We ran r2SCAN meta-GGA on Y3GaN [Pm-3m] and found that its magnetization M is 0.00 Bohr magnetons per atom.
When Ba2FeSbO6 [Fm-3m] is calculated with r²SCAN+U, the magnetization M is 0.00 Bohr magnetons per atom.
When LaGd2AcCu2TiO10 [P21] is calculated with r²SCAN+U, the magnetization M is 0.00 Bohr magnetons per atom.
We ran r²SCAN+rVV10 on Sr6Sn2NF [Fm-3m] and found that its magnetization M is 0.00 Bohr magnetons per atom.
We ran r2SCAN meta-GGA on Tb5P2S3 [Immm] (remark: 4f moments left out) and found that its magnetization M is 0.00 Bohr magnetons per atom.
When CaSn4Te5 [I4/mmm] is calculated with r²SCAN+rVV10, the magnetization M is 0.00 Bohr magnetons per atom.
When Hg2CdTe2S [Cmc21] is calculated with r²SCAN+rVV10, the magnetization M is 0.00 Bohr magnetons per atom.
We ran r2SCAN meta-GGA on Zn5Ga5SbAs4S5 [Pmm2] and found that its magnetization M is 0.00 Bohr magnetons per atom.
When ZnBe4Te5 [I-4] is calculated with r²SCAN+rVV10, the magnetization M is 0.00 Bohr magnetons per atom.
We ran r²SCAN+rVV10 on ZnGa2GeN4 [Pmn21] and found that its magnetization M is 0.00 Bohr magnetons per atom.
We ran r2SCAN meta-GGA on Ac5Pb3Ge [P63/mcm] and found that its magnetization M is 0.00 Bohr magnetons per atom.
When NiAs-type PtSn [P63/mmc] is calculated with r²SCAN+rVV10, the magnetization M is 0.00 Bohr magnetons per atom.